{"formula": "α-cristobalite SiO2 (101) with silanol number α_OH = 4.9 nm⁻² (single silanols)", "case": "C atom (bonded to 3 H and C; one of 6 alike) of intact adsorbed Al(iBu)3, adsorption density 0.61 nm⁻²", "xc": "r²SCAN ΔSCF on r²SCAN+rVV10 geometries", "remark": "not checked against measurements", "core-level C 1s binding-energy shift (relative to C bonded to 3 H and C in gaseous Al(iBu)3) [eV]": -0.52, "initial-state part of the C 1s shift (relative to C bonded to 3 H and C in gaseous Al(iBu)3) [eV]": 0.03, "final-state (screening) part of the C 1s shift (relative to C bonded to 3 H and C in gaseous Al(iBu)3) [eV]": -0.55}